orthorhombic Mg2RhIn3 intermetallic (Pmma, no. 51) | SCAN | electronic DOS in a window of about ±0.4 eV centered on the Fermi energy 0.315 states/eV per atom
tetragonal Au3CuIn2 intermetallic (P4mm, no. 99) | r2SCAN+SOC | electronic DOS in a window of about ±0.4 eV centered on the Fermi energy 0.320 states/eV per atom